DFT results

- Ca4 O8 Pb1 Sn1 (P2/m): GGA-PBE (remark: doubtful) harmonic average of the effective mass of holes over crystal directions 2.504 m0